rhombohedral BiF6Tl in R-3, rhombohedral, tin replacing bismuth (Sn_Bi), 1 in 4 / r2SCAN / theoretical widest DOS gap near the Fermi level E_F: 2.329 eV / theoretical energy separation between the highest filled and lowest empty states: 0.000 eV
orthorhombic Cu2ZnSiS4 (copper zinc silicon sulfide) in Pmn21, orthorhombic, bismuth replacing silicon (Bi_Si), 1 in 4 / HISS / theoretical widest DOS gap near the Fermi level E_F: 1.824 eV / theoretical energy separation between the highest filled and lowest empty states: 0.927 eV / net spin magnetisation per cell: 1 Bohr magnetons / maximum spin magnetic moment on a single atom: 0.166 Bohr magnetons [experimental value: undoped Cu2ZnSiS4 (wurtz-stannite, Pmn21): band gap = 3.1 eV (indirect, E parallel to c, extrapolated to 0 K)]
In3Al5PAs7 in Pm, neutral As-on-In antisite (site 2 of 3), 32-atom cell / DD-r²SCANH / theoretical widest DOS gap near the Fermi level E_F: 0.605 eV / theoretical energy separation between the highest filled and lowest empty states: 0.605 eV
orthorhombic C2CsI3N2 in Pmmn, orthorhombic, phosphorus replacing nitrogen (P_N), 1 in 8 / r²SCAN+D4 / theoretical widest DOS gap near the Fermi level E_F: 3.355 eV / theoretical energy separation between the highest filled and lowest empty states: 3.355 eV